(100)-oriented MnRh₅Cu₂ surface in I4/mmm, 9.4 Å film; DFT-r2SCAN (remark: doubtful); mean density of states in a window of roughly ±0.2 eV centred on EF: 1.248 states/eV per atom; spin polarization near EF: 35.99 %; maximum local spin moment: 4.228 μ_B
(010)-oriented Cd₂HgS₂Te surface in Imm2, 12.9 Å film; optB86b-vdW; ionization energy: 5.2 eV